compound, space group, system, functional, theoretical direct band gap [eV], expt.
(11-20) Al2O3 surface, "R-3, rhombohedral", 4.8 Å slab, PBE0@PBE, 6.068, "bulk Al2O3 (sapphire, R-3c): band gap = 9.0 eV (300 K)"